Calculations on the reaction Ti(N(CH3)2)2Cl2* → Ti(N(CH3)2)2Cl* + Cl* on Si-terminated C49-TiSi2(021) (axes a < c < b) with optB88-vdW//rev-vdW-DF2 (remark: this method puts whole depositions too far uphill) yield a ΔE_rxn (species adsorbed separately) of -0.37 eV. With a mean-field microkinetic model on optB88-vdW//rev-vdW-DF2 (worse than guessing on published processes), we obtain for thermal ALD of CoSi2 on Co/Si-terminated CoSi2(110) from CoCp(CO)2, then SiCl4, then H2 (doses: 10 Pa for 2 s then 100 Pa for 10 s then 100 Pa for 10 s, with 5 s purges) (remark: this model missed its lab check; the precursor already loosens a ligand as it lands; the model has no sink for the precursor's carbon, so any that stays limits growth; self-limited growth, off the film's composition, with solid C favoured; not yet steady) a net Co gain per ALD cycle at a substrate temperature of 300 °C of 1.7 atoms/nm² and a net Si gain per ALD cycle at a substrate temperature of 300 °C of 0.00 atoms/nm². Calculations on an O atom (bonded to 3 In and 1 Zn; 3.68 Å from the defect) at interstitial H (charge -1; as a hydroxyl; nearest metals In at 2.6 Å, In at 3.0 Å, In at 3.0 Å, In at 3.3 Å and In at 3.3 Å) in amorphous indium zinc oxide with an atomic In:Zn ratio of 5:1 with DFT (r2SCAN) (remark: such values missed their lab check; a learned potential made the glass; the structure isn't a minimum in HSE06; it may ionize in a larger cell; metals trap two of the electrons, and in HSE06 such forms are almost never as stable as charge +1; includes a lasting rearrangement of the glass) yield a ¹⁷O quadrupolar coupling constant C_Q of -2.95 MHz and a quadrupole asymmetry parameter η of 0.16. With DFT-PBEsol, we obtain for Pca2₁ ZrO2 with 6.25% Nd on cation sites, compensated by vacancies on 1.56% of O sites ((001) epitaxial film, -2% biaxial strain, alloy modeled by one Zr30Nd2O63 SQS) (remark: not checked against measurements; 4f levels left out) a theoretical electronic band gap (counting any defect levels) of 3.35 eV. With hybrid DFT (HSE06), we obtain for an N vacancy near the interface of Al2SiO5 on GaN(0001) (6.2 Å into the GaN from interface 2, the N face, (000-1), of GaN against Al2SiO5, at a site bonded to 4 Ga) (remark: one site in one model; this method missed its lab check; includes rebonding) a 1D configuration coordinate offset ΔQ, charge states +3/+1 of 8.3 amu^½ Å. With DFT (r2SCAN), we obtain for an O atom (bonded to 1 Ga and 3 Zn at 1.86 to 2.09 Å) in amorphous gallium zinc oxide with an atomic Ga:Zn ratio of 1:2 (defect-free quenched configuration #4) (remark: such values missed their lab check; a learned potential made the glass) a ¹⁷O quadrupolar coupling constant C_Q of -2.79 MHz and a quadrupole asymmetry parameter η of 0.24. With DFT (r2SCAN), we obtain for the complex formed by a Ge dopant on an Y site and a N dopant on an O site in cubic yttrium sesquioxide (lowest-energy configuration for each charge state) (remark: not checked against measurements) a lowest diagonal component of the elastic dipole tensor in its principal axes, for charge state -2 and a Fermi level at the valence band edge (positive if it swells the crystal) of 7.9 eV, a P_2 (principal elastic dipole components ordered P_1 ≤ P_2 ≤ P_3, positive = expansive), q = -2, E_F = E_VBM of 8.9 eV and a highest principal component of the elastic dipole tensor, P_max (charge state -2, Fermi level at the valence band maximum, positive for expansion of the host) of 14.0 eV. Calculations on a Sn dopant on a Mg site in normal spinel magnesium aluminium oxide with hybrid DFT (HSE06) (remark: the host's gap may be too narrow) yield a (1+/2+) defect level above the top of the valence band of 4.10 eV, a (1+/2+) defect level below the bottom of the conduction band of 3.08 eV, a (0/1+) defect level above the top of the valence band of 4.54 eV and a (0/1+) defect level below the bottom of the conduction band of 2.64 eV. With TASK on r2SCAN geometries, we obtain for 4H-SiC (P63mc) doped with 7.6×10²⁰ cm⁻³ Cd (1.56% of the C sublattice) (neutral impurity under periodic boundary conditions, hexagonal-layer site surrounded by 4 Si, site-symmetry group 3m, cell held at the undoped r2SCAN lattice, without spin-orbit coupling) (remark: not checked against measurements; one dopant per cell can't show mixed charge states) a free carriers per dopant in the host bands of 0.00. Calculations on an In atom (bonded to 4 O and 1 H; to 5 O without the defect; 1.79 Å from the defect) at an O vacancy holding one H (charge +1; as H on metal; the missing O was bonded to 2 In and 2 Zn; nearest metals Zn at 1.5 Å, In at 2.2 Å, In at 2.3 Å, Zn at 2.3 Å and Zn at 3.4 Å) in amorphous oxide with a metal composition of In:Ga:Zn = 3:1:1 with DFT (r2SCAN) (remark: not checked against measurements; a learned potential made the glass; without the cell's charged background, about 0.2 eV higher per unit of positive charge; with the core hole its sign may differ) yield an In 1s XPS binding energy shift (initial-state approximation) referenced to the mean of all In sites in the defect-free film of 0.33 eV and an initial-state In 1s core-level binding energy shift relative to the same atom in the defect-free structure of 0.18 eV. With RPBE on r2SCAN geometries, we obtain for one impact of a neutral 50 eV Ar atom on bare amorphous Al2O3 (incident along the normal, aimed at a point 0.1 Å from the highest Al atom, on a line that passes 0.10 Å from Al 0.5 Å below the top and 1.69 Å from O at the top, slab at 0 K, at the moment of the greatest force on the projectile) (remark: not checked against measurements; one trajectory, not a mean; a learned potential made the glass) an E_pot relative to the resting slab plus the isolated projectile of 25.07 eV. Calculations on B4 Co2 Mo1 (#71) with DFT (r2SCAN) (remark: not checked against measurements) yield an electron-phonon mass enhancement parameter λ of 0.181, a λ_tr (∥ a) of 0.172, a transport electron-phonon coupling constant λ_tr along b of 0.213, a λ_tr,c of 0.180 and an Allen-Dynes logarithmic average phonon frequency of 35.1 meV.